First-principles data

When Li2Co(PO4)F [#62] is calculated with r2SCAN+U, the swelling with the Li, against the emptied crystal is 0.4 %, the mean voltage for removing all the Li is 5.20 V, the mean binding energy of the Li is 5.20 eV, the energy above rivals with all the Li removed is 233 meV per atom and the specific energy as a cathode for Li is 1491 Wh/kg.

When lithium manganese(III,IV) oxide [#74] is calculated with r2SCAN+U, the swelling with the Li, against the emptied crystal is 7.3 %, the mean voltage for removing all the Li is 3.89 V, the mean binding energy of the Li is 3.89 eV and the energy above rivals with all the Li removed is 67 meV per atom.

When Li7Mn20O40 [#8] is calculated with r2SCAN+U, the swelling with the Li, against the emptied crystal is 6.7 %, the mean voltage for removing all the Li is 3.86 V, the mean binding energy of the Li is 3.86 eV and the energy above rivals with all the Li removed is 67 meV per atom.